Computed values

Q: What does DFT-PBE give for LiIn (Fd-3m, No. 227)?
A: The formation energy from the elements is -0.27 eV atom⁻¹.

Task: estimate the MACE-MPA-0 (machine-learned potential) result for ordered Ge₀.₅₆₂₅Si₀.₄₃₇₅ (P3m1, No. 156) ((10-10)-plane biaxial strain: +0.5%).
Answer: volume 22.2 Å³ per atom

Task: estimate the DFT-PBE result for ZrAl₂Sn (Pmm2, No. 25) (remark: doubtful).
Answer: mean carrier speed at the Fermi energy 4.806 10⁵ m/s

Q: What does r2SCAN+rVV10 give for W₂Mo₂Se₇Te (Cm, No. 8) ((100)-plane biaxial strain: -0.75%)?
A: The calculated band-gap energy is 1.03 eV.

Experiment gives unstrained SiO2 (stishovite, P42/mnm) a = 4.18, c = 2.65 Å (298 K) and a density of 4.285 g/cm³ (296 K, X-ray diffraction).
Q: What does DFT-PBE give for stishovite (SiO₂) (P4₂/mnm, No. 136) (uniaxial strain ∥ [110]: +2.4%)?
A: The unit-cell parameter a is 4.290 Å, the unit-cell parameter c is 2.676 Å, the mass density is 4.051 g/cm^3, the average nearest-neighbour interatomic distance is 1.772 Å, the smallest first-neighbour distance of oxygen is 1.766 Å and the longest O–X distance (X = first-shell neighbor) is 1.894 Å.

Q: What does DFT-PBEsol give for Fe₆CoPt (P4/mmm, No. 123) (ε_biax = +3% in the (001) plane, all other strains zero) (remark: doubtful)?
A: The total energy per atom referenced to zero strain is 27.11 meV per atom.

Q: What does rev-vdW-DF2 give for PbSiAs₂ (R3m, No. 160) (external pressure of 3 GPa) (remark: doubtful: the cell's symmetry or starting geometry may have kept it from a lower structure)?
A: The volume is 26.0 Å³ per atom.

Task: estimate the PET-MAD-S 1.6 (machine-learned potential) result for CoAlO₃ (R-3, No. 148).
Answer: volume 8.5 Å³ per atom

Q: What does DFT-PBE give for LiMnS₂ (R-3m, No. 166) (ε_biax = -2.25% in the (10-10) plane, all other strains zero) (remark: not the ground state)?
A: The average nearest-neighbour interatomic distance is 2.455 Å, the smallest first-neighbour distance of manganese is 2.422 Å and the longest Mn–X distance (X = first-shell neighbor) is 2.461 Å.

In the lab, SiSSe (phase not stated) shows a density of 2.63 g/cm³ (orthorhombic, shock-synthesised).
Q: What does PBE+D3(BJ) give for SiSSe (P3m1, No. 156)?
A: The mass density is 3.985 g/cm^3, the average nearest-neighbour interatomic distance is 2.375 Å, the unit-cell parameter a is 3.376 Å, the unit-cell parameter c is 5.875 Å and the mean distance between the silicon site and the 6 closest atoms is 2.389 Å.

Task: estimate the DFT-PBEsol result for Cu2OSe (P-6m2).
Answer: net spin moment 0.04 μB per atom

Q: What does DFT-PBEsol give for Zn₄TeO₇ (F-43m, No. 216)?
A: The B0 is 135 GPa.

Q: What does EAM (force field) give for PtPdAu₂ (P2/m, No. 10) (remark: without LO-TO splitting)?
A: The ω_max(Γ) is 175 1/cm.

Task: estimate the DFT-PBE result for Pb₃SnO (Pm-3m, No. 221) (remark: doubtful).
Answer: average DOS within approximately ±0.2 eV of the Fermi level 0.312 states/eV per atom

In the lab, unstrained OsP2 (Pnnm) shows an optical gap of 1.2 eV (ceramic, 298 K, approximate, sintered sample, diffuse reflectance).
Task: estimate the GW (G0W0@PBE) result for marcasite-type OsP₂ (uniaxial strain ∥ [100]: +2%).
Answer: calculated band-gap energy 0.91 eV

Q: What does DFT-PBEsol give for a two-dimensional crystal of Nb₂Se₂STe (+1% in-plane uniaxial strain perpendicular to the shortest lattice vector)?
A: The calculated band-gap energy is 0.00 eV.